DFT results

| Compound | System | Method | Remark | Result |
|---|---|---|---|---|
| HCO adsorbate on ruthenium (0001) with ethylbenzene preadsorbed at an areal density of 1.3 nm⁻² | 1.59 nm² cell, PhEt: ethylbenzene | r2SCAN+rVV10//rev-vdW-DF2 | the same calculation in rev-vdW-DF2 missed its lab check on clean surfaces; an adsorbed state may be short-lived | formation energy (against CH4(g), H2O(g) and H2(g)) 1.10 eV |
| Mo(C6H6) adsorbed on Mo(110) precovered with 8.0 O per nm² | 1.12 nm² cell | rev-vdW-DF2 | this method missed its lab check on clean surfaces | formation energy (against Mo(s), CH4(g) and H2(g)) 5.79 eV |